DFT results

DFT-HSE06 gives oxygen vacancy (V_O) in the vicinity of the HfO<sub>2</sub>/GaAs(110) interface (2.0 Å deep in a-HfO<sub>2</sub> from interface 1 (top (110) surface of GaAs), 3-fold Hf-coordinated site) (remark: one site in one model; a metastable level; this method missed its lab check) an energy of the -1/-2 transition level relative to the valence-band edge of GaAs of 0.82 eV, a thermodynamic transition level (-1/-2), energy below the conduction band edge of GaAs of 0.42 eV, a (-1/-2) charge transition level above the VBM of amorphous HfO<sub>2</sub> of 4.29 eV and a thermodynamic transition level (-1/-2), energy below the conduction band minimum of amorphous HfO<sub>2</sub> of 1.27 eV.

DFT-HSE06 predicts that an As vacancy in the interface region of Al<sub>2</sub>O<sub>3</sub> on As-terminated GaAs(001) (0.7 Å from interface 1 toward the GaAs bulk, top As-terminated (001) GaAs/Al<sub>2</sub>O<sub>3</sub> boundary, bonds to 2 Al + 2 Ga) (remark: one site in one model; one charge is only metastable; includes a wider rearrangement of the stack; the defect moves or rebonds away from this site; the carrier is trapped on other atoms nearby; this method missed its lab check) has an energy of the -1/-2 transition level relative to the valence-band edge of GaAs of 1.57 eV, a thermodynamic transition level (-1/-2), energy below the conduction band edge of GaAs of -0.33 eV, a (-1/-2) charge transition level above the VBM of amorphous Al<sub>2</sub>O<sub>3</sub> of 5.56 eV and a thermodynamic transition level (-1/-2), energy below the conduction band minimum of amorphous Al<sub>2</sub>O<sub>3</sub> of -0.12 eV.